r2SCAN gives CdBaPF(0001) surface in R-3m a γ_surf of 0.35 J m-2.

r2SCAN+rVV10 predicts that Ag4KCsTe2Se in P4/nmm has a calculated E_gap of 0.61 eV.

r2SCAN+rVV10 predicts that Au2O2F6 in C2 has a mean atomic volume of 15.3 Å3/atom.

HSE06 fit to orders gives Ni2CuO3 in Ama2 (transition: Néel) a mean-field Néel temperature T_N from HSE06 energy mapping of 382 K, a θ_CW (HSE06, fit to magnetic configurations) of -308 K, a magnon band width W_mag (HSE06 fit to spin configurations) of 196 meV and a magnon speed from a fit to HSE06 energies of magnetic configurations of 41.0 km s⁻¹.

r2SCAN predicts that the (11-23) surface of ZrNb2Fe4Co in R3m has a γ_surf of 2.57 J m-2.

r2SCAN predicts that Mg3ScAlN4 in P21/c has a mass per unit volume of 3.16 g/cm^3, a ΔE vs. competing phases of 40 meV per atom and a cohesive energy E_c of 4.86 eV atom⁻¹.

HSE06 predicts that Li3C2I in R3m has a calculated minimum direct energy gap of 4.40 eV.

r2SCAN predicts that Mo2Zr2Si in P2_1/m has a formation energy of -0.44 eV atom⁻¹.

r2SCAN predicts that MnAl2Sn in P1 has a formation energy of -0.15 eV atom⁻¹.

r2SCAN gives Mn2Ba2O5(112) surface in C2 (remark: may be polar) a γ_surf of 1.01 J m-2.

r2SCAN+U predicts that CuGaCrO4 in Imma has a highest magnetic moment on any atom of 2.43 μB, a volume magnetization μ_0M of 0.00 T and an E(lowest non-FM order) − E(FM) of -27 meV per magnetic atom.

r2SCAN predicts that Zn2CoSi in P1 (remark: the magnetic order is undecided) has a highest magnetic moment on any atom of 0.60 μB, a volume magnetization μ_0M of 0.02 T, a magnitude of the spin polarisation of the Fermi-level density of states of 5 % and an E(lowest non-FM order) − E(FM) of 0.0 meV per magnetic atom.